DFT results

CsFeF3 in Pm-3m, neutral Cs vacancy, 35-atom cell by GGA-PBEsol => DOS near EF (about ±0.4 eV) 0.659 states/eV per atom, DOS spin polarization near EF -100 %, total magnetic moment per cell 29 μB, largest on-site spin moment 3.677 μB
monoclinic CoCu4Al5 (100) surface in C2/m, 10.0 Å slab by SevenNet-0 (machine-learned potential) => surface energy 1.32 J/m^2
orthorhombic GdNi2Pd2In in Imm2 by PBEsol+SOC => DOS near EF (about ±0.4 eV) 0.693 states/eV per atom, largest on-site spin moment 6.743 μB, maximum magnitude of the site-projected orbital moment 0.042 μB
Li2MgGeTe4 in I-4, Br substituting for Te, 1 in 16 by GGA-PBEsol => total magnetic moment per cell 1 μB, largest on-site spin moment 0.223 μB
orthorhombic ruthenium diboride (110) surface, 9.7 Å slab by HSE => work function 5.34 eV
trigonal Y3GeTe2 in P-3m1, neutral B at an interstitial site, 24 atoms/cell by r2SCAN+SOC => DOS near EF (about ±0.4 eV) 0.351 states/eV per atom
hexagonal titanium(II) selenide (11-20) surface in P-6m2, 10.1 Å slab by GGA-PBEsol => surface energy 1.53 J/m^2
monoclinic ordered Ge0.75Si0.25 in P21/m, neutral Ge antisite on the Si site, 32-atom simulation cell, Ge-rich chemical potentials by PET-OMAD-S (machine-learned potential) => formation energy E_f 0.03 eV
tetragonal Rb2NaLiTe2 in P-4m2 by HSE => calculated maximum bandgap in the neighbourhood of the Fermi energy 2.916 eV, calculated ε(lowest unoccupied) − ε(highest occupied) 2.916 eV
cubic thallous chloroplatinate (111) surface in Fm-3m, 5.6 Å slab by HSE => calculated minimum vertical band gap 3.220 eV
tetragonal MgSc3In2 (110) surface in P4/mmm, 7.5 Å slab by MACE-MPA-0 (machine-learned potential) => surface energy 0.95 J/m^2
tetragonal NbVB (001) surface in I4/mmm, 6.5 Å slab by rVV10+SOC => work function 3.86 eV
tetragonal TaPd2Zn (110) surface in P4/mmm, 8.0 Å slab by GGA-PBEsol => DOS near EF (about ±0.2 eV) 0.685 states/eV per atom
triclinic Hf4TaSe10 in P-1 by optB86b-vdW => DOS near EF (about ±0.4 eV) 0.282 states/eV per atom
TiRhCu4 in F-43m, Sc substituting for Ti, 1 in 4 by GGA-PBEsol => DOS near EF (about ±0.4 eV) 0.646 states/eV per atom
Heusler Co2MnGa in Fm-3m, Cr substituting for Mn, 1 in 8 by GGA-PBEsol => DOS near EF (about ±0.4 eV) 0.733 states/eV per atom, DOS spin polarization near EF 63.36 %, total magnetic moment per cell 31.5 μB, largest on-site spin moment 2.682 μB